Calculated properties

At the r²SCANh level, MgHfN2 (space group P3m1) (-1% biaxial strain in the (11-20) plane) shows a calculated band gap of 3.47 eV.

According to WC, C1 N1 (space group #58) has a Voigt–Reuss–Hill shear modulus of 326.4 GPa, a Hill Young's modulus E_H of 745.3 GPa, a ν_VRH of 0.142, an aggregate compressional wave velocity V_P of 15.05 km/s and a transverse acoustic velocity v_T in polycrystalline form of 9.726 km/s.

At the GGA-PBEsol level, B2 Fe3 In2 (space group #65) (collinear AFM, moments changing sign from one (001) plane to the next) shows a magnetic moment of 0.00 μB/atom.

At the GGA-PBEsol level, Mo2As3 (space group C2/m) (-0.8% biaxial strain in the (001) plane) shows a volume per atom of 16.7 Å^3/atom.

At the BEEF-vdW level, Se5 Sn4 Te3 Zn4 (space group #35) (Cmm2 atomic arrangement with 25% mixed pairs) shows a density of states within about 0.4 eV of the Fermi energy of 0.122 states/eV per atom.

According to LDA+U, Ba1 F6 Mn2 (space group #162) has a magnetic moment of 1.11 μB/atom.

At the rev-vdW-DF2 level, Hf1 S6 Sn1 V1 (space group #156) (ferromagnetic configuration) shows a calculated band gap of 0.00 eV.

At the MN15-L level, Li2 S3 Se1 Ta2 (space group #156) shows an electron effective mass of 0.48 mₑ.